DFT results

[r2SCAN+rVV10] I4/mcm Fe2B(101) on Fm-3m Au(111): W_sep = 2.90 J m-2, shortest nearest-neighbor distance across the interface = 2.25 Å, junction contact potential = -1.02 eV
[r2SCAN+rVV10] orthorhombic BaZnF4(110) on a cubic Si(100) substrate: W_sep = 1.17 J m-2, shortest nearest-neighbor distance across the interface = 1.66 Å, interface dipole potential step ΔV = -1.47 eV